1. Mg2ZnO3 (space group Pmmm), at 6 GPa: GW (G₀W₀@PBE) calculated minimum direct band gap 4.908 eV
2. HfSe2 (space group P21/c): DFT-PBE calculated Eg 0.5 eV [observed: HfSe2 (1T): band gap 1.1 eV (indirect)]
3. CdPbSSe (space group Amm2): DFT-PBE N(E) within ~0.2 eV of EF 0.114 states/eV per atom
4. Al2GePt9 (space group P-3m1): vdW-DF2 N(E) within ~0.4 eV of EF 0.486 states/eV per atom
5. TiVCN (space group R3m): revTPSS calculated Eg 0.0 eV
6. As2In3P (space group Pmm2), (001) plane strained biaxially by +1%: GFN1-xTB (tight binding) (remark: without LO-TO splitting) highest Γ-point phonon frequency 333 1/cm
7. Cd2SeTe (space group P-4m2), (001) plane strained biaxially by -0.8%: bond-order (force field) cell volume per atom 30 Å3/atom
8. Hf4N7Zr3 (space group R-3m), -1% uniaxial strain parallel to [0001]: MACE-MPA-0 (machine-learned potential) energy relative to the unstrained structure 1.020 meV atom⁻¹, uniaxial tensile stress (negative in compression) -2.764 GPa
9. GaSe, isolated sheet, at the lattice parameters of GaTe: DFT-PBE mean NN distance 2.545 Å, thickness excluding van der Waals radii 4.557 Å, mean distance between the selenium site and the 3 closest atoms 2.596 Å
10. Mo4S4SeTe3 (space group Cm), (100) plane strained biaxially by -0.8%: PBE+D3(BJ) (remark: doubtful) harmonic average of the effective mass of holes over crystal directions 1.767 mₑ
11. CdSSeZn (space group P3m1), -3% (0001) biaxial strain, out-of-plane dimension fixed: DFT-PBEsol electron effective mass 0.09 mₑ
12. GeHfO8Sn2 (space group Cmm2), +3% uniaxial strain parallel to [100]: DFT (LDA) harmonic average of the effective mass of holes over crystal directions 1.568 mₑ, energy relative to the unstrained structure 10.22 meV atom⁻¹, uniaxial tensile stress (negative in compression) 9.868 GPa
13. Se4SnW (space group P3m1): r²SCAN+rVV10+SOC calculated Eg 0.0 eV
14. Ba2SnTiO6 (space group P4/mmm): DFT-PBEsol E_form -2.8 eV per atom
15. GeMoSi (space group I4mm), (001) plane strained biaxially by +1.5%: DFT (LDA) (remark: doubtful) N(E) within ~0.2 eV of EF 0.123 states/eV per atom
16. K2TaNbO6 (space group P4mm): HSE06@PBE calculated Eg 3.5 eV [observed: KTa0.5Nb0.5O3 (alloy): band gap 3.6 eV]
17. HfO6Sn2Zr (space group P4mm): DFT-PBEsol electron effective mass 0.33 mₑ
18. O4TaV (space group P-4m2), P = 2.5 GPa: DFT-PBEsol cell volume per atom 10 Å3/atom
19. AlCCrTi (space group P3m1), P3m1 ordering, 33% unlike pairs: DFT-r2SCAN (remark: doubtful: it includes the strain energy of another functional's geometry) energy per atom referenced to the P63mc atomic arrangement 10.62 meV atom⁻¹
20. TiIrSi2 (space group Pmn21): DFT-PBE cell volume per atom 14 Å3/atom
21. MgCd3O4 (space group P3m1): DFT-PBEsol density 5.804 g/cc, mean NN distance 2.109 Å, lattice parameter along the a axis 3.508 Å, lattice constant c 11.43 Å, mean distance between the cadmium site and the 4 closest atoms 2.181 Å
22. HfS3SeZr (space group P3m1): r²SCAN+rVV10 bulk elastic modulus 38 GPa
23. MnPdPtRu (space group Pmmm): DFT (LDA) (remark: not the ground state) N(E) within ~0.2 eV of EF 1.029 states/eV per atom, average vF 3.520 10⁵ m/s, DOS spin polarization near EF 37.87 %, maximum local spin moment 2.784 μ_B
24. GeSSeSn, isolated sheet: HSEsol (remark: doubtful) ionization potential (IP) 5.0 eV